Simulation summary

monoclinic ZrO2 in P21/c, Pd on Zr's site, charge +1, spin 1/2, about C1 symmetry, nucleus: Zr with 7 O at 2.04 to 2.30 Å, 4.78 Å from the atom with the most spin by r2SCAN on HSE06 geometries (remark: a lower, rearranged state exists) => atomic spin population (Voronoi partitioning) 0.000 electrons
diamond cubic silicon in Fd-3m, tin-chromium pair (Sn_{Si}–Cr_{i}), charge +1, spin 5/2, about C2v symmetry, nucleus: Si with 4 Si at 2.33 to 2.42 Å and 1 Cr at 2.48 Å, 2.48 Å from the atom with the most spin, mean of 2 alike by DD-PBE0 on HSE06 geometries => atomic spin population (Voronoi partitioning) 0.110 electrons
sinoite (disilicon dinitride oxide), vanadium incorporated on the silicon sublattice, charge -2, spin 3/2, about C1 symmetry, nucleus: Si with 1 O at 1.64 Å and 3 N at 1.65 to 1.75 Å, 3.1 Å from the atom with the most spin by HSE => atomic spin population (Voronoi partitioning) 0.009 electrons, l = 0 projected spin population in the atom's PAW sphere 0.003 electrons, p-orbital spin population in the atom's PAW sphere 0.003 electrons, d contribution to the site's PAW-sphere spin magnetisation 0.002 electrons
hexagonal lanthanum oxide, yttrium incorporated on the lanthanum sublattice (Y_{La}), charge -1, spin 1/2, about Cs symmetry, nucleus: La with 7 O at 2.37 to 2.90 Å, 3.73 Å from the atom with the most spin, mean of 2 alike by PBEsol on HSE06 geometries (remark: the defect's images may have set the spin's place) => atomic spin population (Voronoi partitioning) 0.071 electrons
monoclinic hafnium oxide in P21/c, carbon-lithium pair (C_{O}–Li_{i}), charge 0, spin 1/2, on the O site with 4 Hf at a mean 2.20 Å, about C1 symmetry, nucleus: C with 1 Li at 2.09 Å and 4 Hf at 2.17 to 2.31 Å, part of the defect and with the most spin by r2SCAN on HSE06 geometries => atomic spin population (Voronoi partitioning) 0.686 electrons
alpha-gallium nitride, magnesium-zinc pair (Mg_{Ga}–Zn_{Ga}), charge 0, spin 1, about Cs symmetry, nucleus: Ga with 4 N at 1.94 to 1.95 Å, 4.91 Å from the atom with the most spin, mean of 2 alike by PBEsol on HSE06 geometries (remark: probably depends on the cell's size; not a gapped ground state in this method) => atomic spin population (Voronoi partitioning) 0.003 electrons
carbon (C) in Fd-3m, cobalt on a lattice site (Co_{C}), charge -2, spin 3/2, about Td symmetry, nucleus: Co with 4 C at 1.78 Å, part of the defect and with the most spin by r2SCAN on HSE06 geometries => atomic spin population (Voronoi partitioning) 1.805 electrons
4H-silicon carbide, magnesium-phosphorus pair (Mg_{Si}–P_{Si}), 4H polytype, charge +1, spin 1, on the quasi-cubic site of Si and the quasi-cubic site of Si, about C1 symmetry, nucleus: Si with 4 C at 1.85 to 1.88 Å, 1.85 Å from the atom with the most spin by HSE => atomic spin population (Voronoi partitioning) 0.001 electrons, l = 0 projected spin population in the atom's PAW sphere -0.004 electrons, p-orbital spin population in the atom's PAW sphere -0.005 electrons, d contribution to the site's PAW-sphere spin magnetisation 0.009 electrons
beta-silicon nitride, silicon-titanium pair (Si_{N}–Ti_{Si}), charge 0, spin 1/2, on the N site with 3 Si at a mean 1.73 Å, about Cs symmetry, nucleus: Si with 4 N at 1.71 to 1.75 Å, 3.62 Å from the atom with the most spin, mean of 2 alike by r2SCAN on HSE06 geometries => atomic spin population (Voronoi partitioning) 0.002 electrons
bixbyite In2O3 in Ia-3, Mo on In's site next to interstitial O, charge 0, spin 1/2, on the In site with 6 O at a mean 2.19 Å, about C1 symmetry, nucleus: In with 6 O at 2.12 to 2.22 Å, 3.32 Å from the atom with the most spin by r2SCAN on HSE06 geometries => atomic spin population (Voronoi partitioning) 0.005 electrons
α-quartz SiO2 in P3221, Sn on Si's site next to Sn on Si's site, charge -1, spin 1/2, about C1 symmetry, nucleus: Si with 4 O at 1.59 to 1.62 Å, 4.89 Å from the atom with the most spin by DD-PBE0 on HSE06 geometries (remark: a lower, rearranged state exists) => atomic spin population (Voronoi partitioning) 0.005 electrons
wurtzite AlN in P63mc, C on N's site next to Hf on Al's site, charge -1, spin 1/2, about Cs symmetry, nucleus: Hf with 1 C at 2.05 Å and 3 N at 2.06 to 2.14 Å, part of the defect and with the most spin by r2SCAN on HSE06 geometries => atomic spin population (Voronoi partitioning) 0.266 electrons